We ran DFT-r2SCAN on Mo₂PdSi₃ [Amm2] and found that its formation energy is -0.07 eV per atom.
When Sr3Ca5N4Se [Cm] is calculated with r2SCAN+D3(BJ)-ATM, the formation energy is -1.04 eV per atom.
We ran DFT-HSE06 on Ga2Al5As5Bi2 [R3m] (remark: doubtful: it includes the strain energy of another functional's geometry) and found that its formation energy is -0.39 eV per atom.
We ran N12 on Ti₃TaC₂ [R-3m] and found that its formation energy is -0.66 eV per atom.
We ran DFT-HSE06 on ZrRu6Si4 [P-6m2] and found that its formation energy is -0.71 eV per atom.
We ran RPA@PBEsol on WFeCoSi [F-43m] (remark: doubtful: it includes the strain energy of another functional's geometry) and found that its formation energy is 0.01 eV per atom.
We ran PET-MAD-S 1.6 (machine-learned potential) on ordered Rb₁.₅K₀.₅Po [P-4m2] and found that its formation energy is -1.10 eV per atom.
We ran DFT-HSE06 on LaHf₂NbO₈ [I-4] and found that its formation energy is -3.34 eV per atom.
We ran OFR2 on Ba₃SrTa₂O₉ [P-3m1] and found that its formation energy is -3.11 eV per atom.
When Ba2Mg2Te3Se [Pm] is calculated with DFT-PBEsol, the formation energy is -1.31 eV per atom.
We ran DFT-r2SCAN on CdGeAsP [I2₁2₁2₁] and found that its formation energy is -0.16 eV per atom.
When CsK2H6N3 [Cm] is calculated with DFT-HSE06, the formation energy is -0.33 eV per atom.
We ran SCAN+rVV10 on Pb₅Mg₂S₅Se₂ [R3m] (remark: doubtful: it includes the strain energy of another functional's geometry) and found that its formation energy is -0.84 eV per atom.
We ran MACE-MPA-0 (machine-learned potential) on Er₃InO [Pm-3m] and found that its formation energy is -1.48 eV per atom.
We ran DFT-PBEsol on ordered Hg₀.₅Cd₀.₅SnSe₂ [C2/m] and found that its formation energy is -0.37 eV per atom.
We ran PBEsol+D3(BJ) on ZnPb₂Br₅Cl [Cm] (remark: doubtful: it includes the strain energy of another functional's geometry) and found that its formation energy is -1.08 eV per atom.